Computed values

[ωB97M-V/C-PCM//B3LYP-D4] the aqueous reaction Si(CH3)(OCH3)2(CH2OC(O)(C(CH3)(=CH2))) + H2O → Si(OH)(CH3)(OCH3)(CH2OC(O)(C(CH3)(=CH2))) + CH3OH, undissociated molecules at 1 mol/L in pure water, no explicit solvent (remark: checked against only a few measurements): ΔG of reaction (25 °C) = -12.4 kJ/mol
[hybrid DFT (HSE06)] HfO2 (P42/nmc), As on O's site: nearest-neighbour As–Hf distance, charge state -1 = 2.45 Å, magnitude of the As displacement from its lattice site for defect charge -1 = 0.44 Å
[ωB97M-V//ωB97X-D3(BJ)] gas-phase dissociative ionization e⁻ + AlMe(OSiH3) → AlMe⁺ + SiH3O + 2 e⁻ (remark: not checked against measurements): thermodynamic energy threshold E_thr at 0 K = 11.83 eV
[PBEsol ΔSCF on r2SCAN+rVV10 geometries] α-cristobalite SiO₂ (101) with silanol number αOH = 4.9 nm⁻² (single silanols), N atom (in C6H17HfN2Se; bonded to 2 C and Hf; one of 2 alike) of the adsorbed product of the step O-Hf(NEtMe)3* + H2Se → O-Hf(NEtMe)2(SeH)* + HNEtMe (earlier: Hf(NEtMe)4 binds at O-H and loses NEtMe as HNEtMe), surface concentration Γ = 0.61 nm⁻² (remark: its lab check passed, but had no case like this; the product may have lower forms): nitrogen 1s ionisation energy referred to the adsorbate-free surface's vacuum level after calibration against a single measured line = 402.96 eV
[PBE0-D3(BJ)] gas-phase reaction Ta(O)Et3 → Ta(O)Et2 + Et: bond dissociation enthalpy at 298 K = 299.3 kJ/mol, entropy change of the reaction at 298 K and 1 bar = 174 J/(mol K)
[rev-vdW-DF2] unmodified Cu₂O (111) surface, ordered monolayer of the carboxylic acid C9H18O2 (R-COOH → RCOO* + H*, R = octyl, H* on a surface anion), packing density 3.23 molecules/nm², 1 per supercell (remark: this kind of calculation missed its lab check; such tilts were far too large; a non-stoichiometric surface may be more stable; protons moved, so the layer isn't quite the equation's product; includes a rearrangement of the surface): inclination of the molecular tails to the surface normal = 53 °
[r2SCAN with HSE06 band edges] ferroelectric LiNbO₃ (R3c), P-for-Li substitution (PLi), growth conditions chosen to minimise the dopant's formation energy, chemical potentials of -0.66 eV (P) and -2.06 eV (Li) referenced to the elements (remark: not checked against measurements): formation energy in the +4 charge state with the Fermi level at the valence band maximum = -11.94 eV, formation energy in the +2 charge state with the Fermi level at the valence band maximum = -4.30 eV, formation energy in the 0 charge state with the Fermi level at the valence band maximum = 4.44 eV, formation energy ΔEf with the Fermi level at the center of the bandgap = -1.88 eV
[DFT (LDA)] monolayer NbOCl₂ (NbOI₂ type), in a form with no polar shift, on its own relaxed lattice (remark: not checked against measurements): total energy with respect to the polar structure = 1.65 meV per 8-atom cell
[transition-state theory on PBE0-D3(BJ)] gas-phase reaction SiH4 → SiH2 + H2 (remark: not checked against measurements; the saddle lies below the separated products): base-10 logarithm of the high-pressure limiting rate constant (in s⁻¹) at 200 °C = -10.5, base-10 logarithm of the high-pressure limiting rate constant (in s⁻¹) at 300 °C = -6.1, base-10 logarithm of the high-pressure limiting rate constant (in s⁻¹) at 400 °C = -3.0
[DFT (r2SCAN)] grain-boundary S in fcc Cu (Σ9 asymmetric tilt, planes (111)/(1̄1̄5), axis [11̄0]), replacing copper 0.7 Å from the grain-boundary plane, one solute atom for every 1.00 nm² (remark: this method missed its lab check): E_seg vs. substitutional solute in bulk Cu (E_seg < 0: segregation favored) = -0.39 eV
[HSE06-D3//r2SCAN+rVV10] N₂O/hydroxylated β-Ga₂O₃(010) with terminal and bridging OH coverages of 5.8 and 5.8 nm⁻² respectively, molecular adsorption, coverage 0.73 nm⁻² (remark: not checked against measurements): Ead (negative values indicate attraction to the surface) = -0.31 eV
[harmonic transition-state theory on rev-vdW-DF2] the reaction MoH2Cp2* → MoHCp2* + H* on Mo(110) precovered with 11.4 NH per nm², 1.75 nm² cell (remark: this method missed its lab check on clean surfaces' barriers; may be too fast, as any rise to the separated fragments isn't counted): decadic logarithm of the reactive sticking coefficient at 300 °C in the absence of blocking by the layer = -12.8
[RPBE//rev-vdW-DF2] H overlayer of adatoms on Si-terminated NiSi₂(111), A = 1.15 nm² (remark: not checked against measurements; the surface itself rearranges): E_f per adsorbate at 15.6 nm⁻² (average, referenced to H₂(g)) = 0.05 eV, E_f per adsorbate at 18.2 nm⁻² (average, referenced to H₂(g)) = 0.10 eV, E_f per adsorbate at 23.4 nm⁻² (average, referenced to H₂(g)) = 0.20 eV
[r2SCAN+rVV10] an O vacancy near the interface of monoclinic HfO2(001) on amorphous SiO2, 5.9 Å into the monoclinic HfO2 from interface 1, total charge 0, reaction: among the atoms of the O vacancy + H2, a step that breaks Hf-H, Hf-H and Hf-H and forms Hf-H and Hf-H (remark: one path at one site in one model; not checked against measurements): reaction energy, ΔE = 0.12 eV
[B2GP-PLYP-D3(BJ)//ωB97X-D3(BJ)] gas-phase dissociative ionization e⁻ + EtOH → C2H5 + OH⁺ + 2 e⁻, parent molecule: ethanol (remark: this method's mean absolute error is over its lab check's limit): thermodynamic energy threshold E_thr at 0 K = 16.80 eV
[optB88-vdW//r2SCAN+rVV10] AlN(0001) surface terminated by NH₂ on three quarters of the top Al and by NH₃ on the remaining quarter, reaction N-H* + Mo(MeCp)(CO)2(NO) → N-Mo(CO)2(NO)* + MeCpH (Mo(MeCp)(CO)2(NO) = dicarbonyl(methylcyclopentadienyl)(nitrosyl)molybdenum), supercell area of 1.00 nm² (remark: not checked against measurements; the gaseous product is hardly bound there; the polar slab has an unscreened field): ΔE, separated reactants → adsorbed products = 1.82 eV
[HSE06 on r2SCAN+rVV10 geometries] 3-cation-layer unsupported (100) slab of anatase TiO₂ (space group I41/amd), without adsorbed species (remark: not checked against measurements; it may have no barrier to the lower form; only metastable; the k-mesh can miss a band edge): electron affinity from the bulk CBM, averaged over both surfaces = 4.08 eV
[RPBE on r2SCAN geometries] TaC (Fm3̄m), Li interstitial migration (remark: not checked against measurements): 3D migration barrier = 1.79 eV, dissolution energy of Li at the rate-limiting saddle point (reference: bulk lithium) = 6.27 eV
[rev-vdW-DF2//r2SCAN+rVV10] amorphous-phase HfF₄, reaction Hf(OCH3)* + F* + CH3OH(g) → Hf(OCH3)2* + HF(g) at a top Hf atom (originally bonded to 6 F), cell area 1.39 nm² (remark: not checked against measurements; one site of one small amorphous model): ΔE of ligand uptake = 0.05 eV
[B3LYP-D4/C-PCM with 12 explicit outer waters] aqueous [MoO2(C6H7O7)(OH)], octahedral, singlet, ligand bound by 1 alcohol O and 2 carboxyl O, protonated at carboxyl O ×3; ligand, in any protonation state: citrate: mean bond length from Mo to the ligand's alcohol O = 1.939 Å, mean length of the Mo–O bonds to the ligand's carboxyl donors = 2.351 Å, mean Mo–oxo bond distance = 1.712 Å, mean Mo–O(hydroxido) bond length = 1.910 Å, number of solute–outer water hydrogen bonds with the solute as donor = 4, count of accepted hydrogen bonds from outer-sphere water = 7
[RPBE + Boltzmann transport with electron-phonon scattering] L12 Al3Lu (Pm-3m) (remark: the same calculation in r2SCAN missed its lab check on Hall coefficients for a constant mean free path): normal Hall coefficient at 295 K (low field, negative for n-type conduction) = -2.61 ×10⁻¹⁰ m³/C, phonon-limited Hall mobility μH at 295 K = 29 cm² V⁻¹ s⁻¹
[LAK on r2SCAN geometries] amorphous multicomponent oxide with In, Ga and Zn cations in a mole ratio of 2:1:2, In atom (bonded to 5 O at 2.10 to 2.25 Å), no defects, quench #1 (remark: such values missed their lab check, which had only other elements; a learned potential made the glass): ¹¹⁵In nuclear quadrupole coupling constant (C_Q) = 189 MHz
[DFT (r2SCAN)] near-interface regular Zn–O bond, a-HfO₂ on a-InGaZnO₄, 0.4 Å into the amorphous HfO2 from interface 1, total charge 0, reaction: Zn-O + H2 → Zn-H + H-O (remark: one path at one site in one model; the reactants have a lower arrangement; not checked against measurements): energy of the initial state with respect to the neutral site plus free H₂ = 1.45 eV
[r2SCAN+rVV10] bare W(110) surface, inhibitor layer of hexanethiol (bound by HexSH → C6H13S* + ½ H2), supercell area of 1.48 nm² (remark: this method missed its lab check on layers' densities and losses): reaction energy per additional molecule on increasing the coverage from 4 to 4.7 nm⁻² = -2.47 eV, reaction energy per additional molecule on increasing the coverage from 4.7 to 5.4 nm⁻² = -1.98 eV, reaction energy per additional molecule on increasing the coverage from 5.4 to 6.1 nm⁻² = -2.25 eV, reaction energy per additional molecule on increasing the coverage from 6.1 to 6.7 nm⁻² = 0.23 eV
[rev-vdW-DF2] H-covered Si(001)-2×1, band of the Si-B stretch of BH2 bonded to two Si (mixed with the wag of BH2 bonded to two Si; motion of the slab's own bonds; the higher in wavenumber of 2 such; one mode per cell) at the reacting site after the step BH3(g) + H* → BH2* + H2(g) (at a surface Si atom), 2.4 nm² cell (remark: the product may have lower forms): ν̃_harm = 655 cm-1
[HISS] amorphous indium zinc oxide (5:1 In:Zn) with one O replaced by Cl, 3-fold O site, pre-defect bonds to In of 2.10/2.11/2.15 Å (remark: a learned potential made the glass; not checked against measurements; one site in one model; may include the glass's own relaxation; includes a lasting rearrangement of the glass): transition level ε(1+/1-) measured down from the CBM = -1.40 eV
[LAK on r2SCAN geometries] a-InGaZnO₄ (cooling rate 270 K/ps), O atom (neighbours Ga at 1.89 Å (which has 4 O), In at 2.06 Å (5 O), In at 2.07 Å (5 O); 2.47 Å from the defect) at interstitial H (charge -1; as H on metal; nearest metals Ga at 1.8 Å, Zn at 1.8 Å, Zn at 2.0 Å, Ga at 2.7 Å and In at 3.5 Å) (remark: such values missed their lab check; a learned potential made the glass; usually not the lowest form at this charge): ¹⁷O quadrupolar coupling constant C_Q = 5.85 MHz, quadrupolar asymmetry = 0.23
[hybrid DFT (HSE06)] beta-Si3N4 (P63/m), interstitial O, charge -1, spin 1/2, about Cs symmetry, nucleus: O with 1 Si at 1.76 Å, part of the defect and with the most spin (remark: this charge is never the stable one): isotropic ¹⁷O hyperfine constant A_iso = -44.0 MHz, ¹⁷O anisotropic hfi parameter (A∥ − a)/2 = -121 MHz, ¹⁷O quadrupole coupling constant = -12.2 MHz, η_EFG = 0.47, site spin magnetisation (Voronoi-cell integration) = 0.762 electrons, s-projected spin magnetization within the atom's PAW sphere = 0.011 electrons
[optB88-vdW//rev-vdW-DF2] Ru(101̄5) with adsorbed RuO₃(OH) (remark: the same calculation in rev-vdW-DF2 missed its lab check): formation energy E_f with respect to solid ruthenium and gaseous H₂O and H₂ = -0.97 eV
[LAK on r2SCAN geometries] amorphous multicomponent oxide with In, Ga and Zn cations in a mole ratio of 4:1:1, In atom (bonded to 6 O; 3.60 Å from the defect) at interstitial H (charge -1; as H on metal; nearest metals In at 1.7 Å, In at 2.1 Å, In at 3.1 Å, Ga at 3.2 Å and Ga at 3.4 Å) (remark: such values missed their lab check, which had only other elements; a learned potential made the glass; usually not the lowest form at this charge): ¹¹⁵In nuclear quadrupole coupling constant (C_Q) = -139 MHz
[B2GP-PLYP-D3(BJ)//ωB97X-D3(BJ)] gas-phase negative ion formation via e⁻ + AuCl(C₂H₄) → Au(C₂H₄) + Cl⁻ (remark: not checked against measurements): thermodynamic energy threshold E_thr at 0 K = 0.96 eV
[RPBE-D3//r2SCAN+rVV10] Zr(NEtMe)4 adsorbed on fluorinated wurtzite ZnO(10-10), with 11.9 F per nm², molecular adsorption, coverage 0.50 nm⁻² (remark: not checked against measurements; the surface is metastable, as it has a lower form; a bond of the surface opens): Ead (negative values indicate attraction to the surface) = -2.54 eV